Calculated properties

trigonal YGeRuO6 (P312) | r2SCAN+rVV10 | density 5.63 g/cm³ | cohesive energy 5.78 eV/atom
Bi3Mn3O11 (Pn-3), transition: Curie | r2SCAN+U fit to orders | mean-field Curie temperature by the fit to orders 527 K | Curie-Weiss temperature by the fit to orders 527 K | magnon bandwidth by the fit to orders 143 meV | spin-wave stiffness by the fit to orders 421 meV Å²
tetragonal Sc3MgSi (P4/nmm) | DFT-r2SCAN | volume 21 Å³/atom
monoclinic AuRuF7 (P2_1/c) | r2SCAN+rVV10 | density 5.85 g/cm³ | energy above competing phases -1 meV/atom | cohesive energy 3.50 eV/atom